Q: What does DFT-HSE06 give for a Si vacancy near the SiO₂/Si(001) interface (model 3) (7.6 Å into the Si from interface 1, at a site bonded to 4 Si) (remark: one site in one model; this method missed its lab check)?
A: The energy of the +1/0 charge transition level above the valence-band maximum of silicon is 0.14 eV, the depth of the (+1/0) transition level below the Si conduction band edge is 0.98 eV, the trap energy ET − EV for the +1/0 transition, with respect to the a-SiO₂ valence band is 3.55 eV, the Ec − E(+1/0), amorphous SiO₂ is 3.92 eV, the energy of the 0/-1 charge transition level above the valence-band maximum of silicon is 0.67 eV and the depth of the (0/-1) transition level below the Si conduction band edge is 0.46 eV.